First-principles data

At the DFT-r2SCAN level, triclinic Ag6Al5Si6BO24 [P1] shows an electron self-trapping energy of 1.29 eV, a depth of the self-trapped electron's level of 2.86 eV and a depth of the level of an electron self-trapped on Ag of 2.86 eV. According to r²SCAN+rVV10, the (100) surface plane of monoclinic Re8OsSiAs20 [C2/m] has a surface energy of 1.0 J/m². At the HSE06+D3 level, monoclinic CdZn3(SeH)Se3Cl [P2_1/m] shows a net magnetic moment of 0.0 μB per atom. According to r²SCAN+rVV10, CsSiCl2F3 [C2] has a volume of 22 Å³ per atom. According to G₀W₀@r²SCAN (with r²SCAN's spin-orbit coupling added), NaBeAlTe3 [Cc] has a calculated least direct gap by G0W0 with spin-orbit coupling of 3.69 eV and a calculated excess of the least direct gap over the band gap by G0W0 with spin-orbit coupling of 0.17 eV. According to DFT-r2SCAN, Sc6V7C12 [R-3] has a volume of 11 Å³ per atom. At the r²SCANh level, Ca4Fe14O25 [R32] shows a formation energy of -2.1 eV per atom. According to DFT-r2SCAN, the (112) surface of TbIr2Si2 [P4/nmm] has a surface energy of 1.8 J/m².